When Se vacancy in CdInPSe [R3m] is calculated with r2SCAN+rVV10 with HSE06 band edges, the transition level above valence band (+2/0) is 0.62 eV and the transition level below conduction band (+2/0) is 0.74 eV.
When Ca on Ga's site in CaGa2O4 [P21/c] (site 4e at 0.3 0.1 0.89) is calculated with hybrid DFT (HSE06), the transition level above valence band (+1/-1) is 1.51 eV and the transition level below conduction band (+1/-1) is 3.37 eV.
When V on Ga's site in BiIn2GaS6 [P21/m] is calculated with hybrid DFT (HSE06), the transition level above valence band (+2/+1) is 0.52 eV, the transition level below conduction band (+2/+1) is 2.20 eV, the transition level above valence band (+1/0) is 0.74 eV, the transition level below conduction band (+1/0) is 1.98 eV, the transition level above valence band (0/-1) is 2.31 eV and the transition level below conduction band (0/-1) is 0.41 eV.
We ran hybrid DFT (HSE06) on Cl on O's site in LaTa3O9 [Pnma] (site 4c at 0.44 0.25 0.52) and found that its transition level above valence band (+1/-1) is 3.86 eV and its transition level below conduction band (+1/-1) is 0.44 eV.
When a V_La center in strontium lanthanum indium oxide (SrLaInO4) [Pca2_1, no. 29] is calculated with r2SCAN with HSE06 band edges, the transition level above valence band (+3/+1) is 0.10 eV, the transition level below conduction band (+3/+1) is 4.21 eV, the transition level above valence band (+1/0) is 0.84 eV, the transition level below conduction band (+1/0) is 3.47 eV, the transition level above valence band (-2/-3) is 1.31 eV and the transition level below conduction band (-2/-3) is 3.00 eV.
We ran r2SCAN with HSE06 band edges on an Al_Mg center in magnesium beryllium oxide (MgBeO2) [Pna2_1, no. 33] and found that its transition level above valence band (+1/0) is 6.43 eV and its transition level below conduction band (+1/0) is 0.12 eV.
We ran hybrid DFT (HSE06) on a V_Na center in sodium platinum hydride (Na2PtH6) [Fm-3m, no. 225] (remark: further charges may be stable) and found that its transition level above valence band (+1/-1) is 2.00 eV and its transition level below conduction band (+1/-1) is 2.61 eV.
We ran DD-RSH-CAM on a Cl_S center in PtP2S6 [C2, no. 5] (Wyckoff site 4c, atomic coordinates 0.24, -0.0, 0.76) and found that its transition level above valence band (+1/0) is 0.61 eV, its transition level below conduction band (+1/0) is 1.48 eV, its transition level above valence band (0/-1) is 1.78 eV and its transition level below conduction band (0/-1) is 0.31 eV.
We ran DD-RSH-CAM on a Li_Be center in BeCN2 [I-42d, no. 122] and found that its transition level above valence band (0/-1) is 1.59 eV and its transition level below conduction band (0/-1) is 5.66 eV.
When B on Mg's site next to Li on Mg's site in MgO [Fm-3m] is calculated with PBE0 (remark: at or just beyond a band edge in HSE06), the transition level above valence band (-1/-2) is 6.94 eV and the transition level below conduction band (-1/-2) is 0.34 eV.
We ran r2SCAN with HSE06 band edges on a F_Te center in Cu2HfTe2Se [C2/m, no. 12] (Wyckoff 4i, at 0.42 0 0.63 in direct coordinates) and found that its transition level above valence band (+1/0) is 0.82 eV and its transition level below conduction band (+1/0) is 0.07 eV.
When La on Hg's site in Ag2HgSnSe4 [Pmn21] is calculated with r2SCAN+rVV10 with HSE06 band edges, the transition level above valence band (+1/0) is 0.43 eV and the transition level below conduction band (+1/0) is 0.01 eV.
When the H_i–Hf_Si complex in alpha-quartz SiO2 is calculated with hybrid DFT (HSE06), the transition level above valence band (+1/-1) is 4.87 eV and the transition level below conduction band (+1/-1) is 2.91 eV.
We ran r2SCAN with HSE06 band edges on a Na_K center in rock-salt KH (remark: further charges may be stable) and found that its transition level above valence band (+2/0) is 1.52 eV and its transition level below conduction band (+2/0) is 2.98 eV.
We ran DD-RSH-CAM on a V_F center in silver magnesium gallium fluoride (AgMgGaF6) [P-31c, no. 163] and found that its transition level above valence band (+1/-1) is 6.10 eV and its transition level below conduction band (+1/-1) is 2.53 eV.
When As vacancy in Ge2As2Te5 [P-3m1] is calculated with r2SCAN+rVV10 with HSE06 band edges, the transition level above valence band (0/-1) is 0.00 eV, the transition level below conduction band (0/-1) is 0.48 eV, the transition level above valence band (-1/-2) is 0.00 eV, the transition level below conduction band (-1/-2) is 0.48 eV, the transition level above valence band (-2/-3) is 0.01 eV and the transition level below conduction band (-2/-3) is 0.47 eV.
When a B_Si center in K6Si2O7 [P2_1/c, no. 14] is calculated with r2SCAN with HSE06 band edges, the transition level above valence band (0/-1) is 2.55 eV and the transition level below conduction band (0/-1) is 2.71 eV.
We ran hybrid DFT (HSE06) on a Li_Zn center in Zn2SnSiN4 [Pmn2_1, no. 31] (remark: further charges may be stable) and found that its transition level above valence band (0/-1) is 0.41 eV and its transition level below conduction band (0/-1) is 2.15 eV.
We ran hybrid DFT (HSE06) on a V_O center in CaMgP2O7 [P-1, no. 2] (Wyckoff 2i, at 0.37 0.1 0.66 in direct coordinates) (remark: further charges may be stable) and found that its transition level above valence band (+2/0) is 2.87 eV and its transition level below conduction band (+2/0) is 4.35 eV.
When the V_Zn–N_O complex in zincite (ZnO) is calculated with PBE0 (remark: N_O–v_Zn(+3) can rearrange into a lower defect; N_O–v_Zn can rearrange into a lower defect), the transition level above valence band (+3/+1) is 1.57 eV.
When a V_Se center in thallium copper thorium selenide (TlCuThSe3) [Cmcm, no. 63] (frac. coords [0, 0.37, 0.57], Wyckoff symbol 8f) is calculated with r2SCAN+rVV10 with HSE06 band edges (remark: further charges may be stable), the transition level above valence band (+2/+1) is 0.96 eV, the transition level below conduction band (+2/+1) is 1.30 eV, the transition level above valence band (+1/0) is 1.18 eV, the transition level below conduction band (+1/0) is 1.08 eV, the transition level above valence band (0/-2) is 2.04 eV and the transition level below conduction band (0/-2) is 0.22 eV.
When a V_Sr center in strontium magnesium copper arsenide (Sr3Mg2Cu2As4) [P-3m1, no. 164] (Wyckoff site 2c, atomic coordinates 0, 0, 0.27) is calculated with r2SCAN with HSE06 band edges, the transition level above valence band (0/-1) is 0.02 eV, the transition level below conduction band (0/-1) is 0.98 eV, the transition level above valence band (-1/-2) is 0.06 eV and the transition level below conduction band (-1/-2) is 0.94 eV.
When a V_In center in silver magnesium indium selenide (AgMg2InSe4) [I-42m, no. 121] is calculated with r2SCAN+rVV10 with HSE06 band edges (remark: further charges may be stable), the transition level above valence band (-2/-3) is 2.14 eV and the transition level below conduction band (-2/-3) is 0.07 eV.
We ran hybrid DFT (HSE06) on the V_O–N_O complex in cubic Y2O3 [Ia-3, no. 206] (remark: N_O–v_O(+6) has rearranged away from the named sites; N_O–v_O(+6) may not be converged; N_O–v_O(+5) may not be converged) and found that its transition level above valence band (+6/+5) is 0.35 eV and its transition level below conduction band (+6/+5) is 5.31 eV.